At the r2SCAN with HSE06's shift level, amorphous Ge37Sb14Te49 (remark: a learned potential made the glass; this method failed a lab check: Tauc gap, between like materials) shows a calculated Tauc gap of 0.414 eV. At the r2SCAN+rVV10 level, glassy Ag5As37S58 (remark: a learned potential made the glass) shows a harmonic heat capacity (500 K) of 0.465 J/(g K) and a harmonic heat capacity (600 K) of 0.470 J/(g K). At the DFT (r2SCAN) level, glassy 18.5Y2O3·35.8ZrO2·31.8HfO2·13.9Al2O3 (remark: a learned potential made the glass) shows a static dielectric constant of 17.181. At the r2SCAN+rVV10 level, glassy Ge44Te22Se11S23 (remark: a learned potential made the glass; this method failed its lab check; its conductivities tend to be low) shows a Allen-Feldman thermal conductivity (100 K) of 0.157 W/(m K), a Allen-Feldman thermal conductivity (150 K) of 0.167 W/(m K), a Allen-Feldman thermal conductivity (200 K) of 0.172 W/(m K), a Allen-Feldman thermal conductivity (250 K) of 0.174 W/(m K), a Allen-Feldman thermal conductivity (400 K) of 0.177 W/(m K) and a Allen-Feldman thermal conductivity (500 K) of 0.177 W/(m K).